When Ga3PAs2 (P3m1) is calculated with PET-MAD-S 1.6 (machine-learned potential), the wavenumber of the lowest-lying optical phonon at the Brillouin zone centre (negative if imaginary) is 58.75 1/cm.